DFT results

With rVV10, we obtain for S-site Cl (Cl_S) in orthorhombic PdS2 (1 out of 16) a lattice parameter a of 5.590 Å, a b-axis length of 5.686 Å, a cell parameter along the c axis of 7.471 Å, a ⟨d⟩ from the doped site to its 3 NNs of 2.587 Å and a relative change in volume per atom of -0.411 %.
With PET-OMat-S (machine-learned potential), we obtain for tetragonal MnAuZn2 (P4/mmm) an elastic stiffness constant C44 of 52.35 GPa, a Poisson's ratio νH in the Hill approximation of 0.333, a longitudinal wave velocity of the polycrystalline aggregate of 3.756 km s⁻¹, a transverse elastic wave velocity in the polycrystal of 1.882 km s⁻¹ and an elastic-constant Debye temperature TD of 255.2 K.
With DFT-r2SCAN, we obtain for the hexagonal TiNbAlC(11-20) surface (P6_3mc) (4.6 Å thick film) a near-Fermi-level density of states (DOS, window half-width ≈ 0.2 eV) of 0.601 states/eV per atom.
With HSE06@PBE, we obtain for a neutral Te vacancy (next to 3 Ge and 3 Sb) in YGe2SbTe5 (P3m1) (36-atom cell) a theoretical widest DOS gap near the Fermi level EF of 0.420 eV and a theoretical electronic gap between occupied and empty levels of 0.342 eV.
Calculations on antifluorite Rb2Se with PBE+D3(BJ) yield a ΔEf of -1.09 eV/atom.
Calculations on a neutral Te-on-Se antisite (site 4 of 4) in Mo4S3Se4Te (Cm) (24-atom cell, from the pure elements) with PBE+D3(BJ) yield a formation enthalpy of 0.64 eV.
Calculations on Sn substituting for Ga (site 2 of 3) in Ga3Al5As8 (P3m1) (1 in 9) with DFT-PBE yield a lattice parameter a of 4.077 Å, a cell parameter along the c axis of 26.74 Å, a ⟨d⟩ from the doped site to its 4 NNs of 2.687 Å and a relative change in volume per atom of 1.388 %.
With SevenNet-0 (machine-learned potential), we obtain for RbLaO2 (R-3m) a ΔEf of -2.66 eV/atom.
Calculations on the hexagonal La3Y(0001) surface (P6_3/mmc) (12.0 Å thick film) with optB86b-vdW yield a near-Fermi-level density of states (DOS, window half-width ≈ 0.2 eV) of 2.100 states/eV per atom.
With DFT-PBE, we obtain for triclinic HfPbSi4N8 (P1) (remark: doubtful) a mean clamped-ion dielectric constant of 7.351.
Calculations on monoclinic Fe3Au5 (P2/m) with EAM (force field) yield a G_VRH of 43.97 GPa, a Young's modulus (Voigt–Reuss–Hill average) of 121.1 GPa and a highest Γ-point phonon frequency of the simulation cell of 193.5 cm^-1.
Calculations on Ba-site La (La_Ba) (5-fold site) in hexagonal Ba5Al5Pb (P-6m2) (1 out of 15) with vdW-DF-cx (remark: doubtful: it includes the strain energy of another functional's geometry) yield a substitution energy E_sub of 0.00 eV.
With DFT-PBE, we obtain for Ti-site Mn (Mn_Ti) in trigonal TiTaNbC3 (P3m1) (1 out of 4) a substitution energy E_sub of 3.05 eV.
Calculations on a sheet of TaNbMo2Se8 with GFN1-xTB (tight binding) yield a near-Fermi-level density of states (DOS, window half-width ≈ 0.4 eV) of 0.568 states/eV per atom.
With PBE+D3(BJ), we obtain for monoclinic Bi2Sb2Se3TeS2 (Cm) (remark: doubtful: the gap is so narrow that the bands may be inverted) an electron effective mass m* of 0.28 m_e.
With rev-vdW-DF2, we obtain for a sheet of monoclinic ordered Sb2Se1.5Te1.5 (P2/m) (number of layers: 2) an electron affinity χ of 4.94 eV.
With DFT-PBE, we obtain for the monoclinic Sc2InN3(100) surface (P2_1/m) (16.6 Å thick film) an electron work function of 4.88 eV.
Calculations on the (100) surface of CoFe (Cmmm) (8.3 Å film) with DFT-r2SCAN yield a near-Fermi-level density of states (DOS, window half-width ≈ 0.2 eV) of 0.613 states/eV per atom, a spin polarization near EF of -51.72 % and a largest on-site spin moment of 3.120 Bohr magnetons.
Calculations on the (10-10) surface of Cu2InAlO4 (P-3m1) (5.3 Å film) with DFT-PBEsol yield an electron affinity χ of 4.36 eV.
With rev-vdW-DF2, we obtain for the monoclinic ordered W0.6Mo0.4(001) surface (C2/m) (10.0 Å thick film) a near-Fermi-level density of states (DOS, window half-width ≈ 0.2 eV) of 0.699 states/eV per atom.
Calculations on Sn-site vanadium (site 1 of 2) in monoclinic ordered Sn0.75Ge0.25O2 (C2/m) (1 out of 12) with DFT-PBEsol yield a theoretical electronic gap between occupied and empty levels of 0.000 eV.
With PBE+D3(BJ), we obtain for a sheet of rhombohedral Sb2Se3 (number of layers: 3) a cleavage energy of 0.42 J/m².
Calculations on trigonal TaMo2SnSe4S4 (P3m1) with DFT-r2SCAN yield a near-Fermi-level density of states (DOS, window half-width ≈ 0.4 eV) of 0.303 states/eV per atom.
With DFT-PBE, we obtain for the cubic SiP2(001) surface (8.5 Å thick film) a near-Fermi-level density of states (DOS, window half-width ≈ 0.2 eV) of 0.083 states/eV per atom.
With DFT-r2SCAN, we obtain for a neutral H interstitial defect (H_i) in hexagonal ordered Mg1.5Zn0.5In (P-62m) (36-atom host supercell, chemical potentials taken from the elemental phases) a formation enthalpy of 0.29 eV.
With DFT-r2SCAN, we obtain for the (11-20) surface of InGaP2 (P3m1) (10.0 Å film) a surface formation energy of 0.64 J/m².
Calculations on monoclinic YInO3 (C2/m) with SevenNet-0 (machine-learned potential) yield a bulk modulus K of 115 GPa.
Calculations on the trigonal GaAlNAs(11-20) surface (P3m1) (8.8 Å thick film) with DFT (LDA) yield a theoretical bandgap energy of 0.49 eV.
Calculations on the hexagonal LiFeN(11-20) surface (P6_3mc) (8.8 Å thick film) with WC (remark: doubtful) yield an electron work function of 3.57 eV.
Calculations on the pyrite CuS2(001) surface (8.6 Å thick film) with DFT-r2SCAN yield a surface formation energy of 0.33 J/m².
With WC, we obtain for the tetragonal Cs2FI(100) surface (P4/mbm) (17.4 Å thick film) (remark: doubtful: it includes the strain energy of another functional's geometry) a surface formation energy of 0.12 J/m².
Calculations on rhombohedral ordered W0.5Mo0.5N (R3) with DFT-PBEsol yield an average volume per atom of 9.9 Å³/atom.